r²SCAN+rVV10 run on SiH4 over fluorinated c-Y2O3(111) (bixbyite, 9.3 F per nm²), coverage 0.52 × 10¹⁴ cm⁻², molecular state (remark: one of several forms of this termination) finished: shortest bond from adsorbate H to surface Y = 2.30 Å, shortest bond from adsorbate Si to surface O = 1.85 Å, largest-magnitude change in Si-H bond length on adsorption (signed) = 0.077 Å